Calculated properties

According to PBE0-D3(BJ)//ωB97X-D3(BJ), the gas-phase dissociative ionization e⁻ + SiMe3(dmp) → SiMe2(dmp)⁺ + CH3 + 2 e⁻ (dmp: 3-dimethylaminopropyl) (remark: not checked against measurements) has a thermochemical threshold at 0 K of 7.44 eV. At the B2GP-PLYP-D3(BJ)//ωB97X-D3(BJ) level, the gas-phase dissociative ionization e⁻ + Al(tBu)Cl2 → AlCl2⁺ + tBu + 2 e⁻ (remark: not checked against measurements) shows a thermochemical threshold at 0 K of 10.79 eV.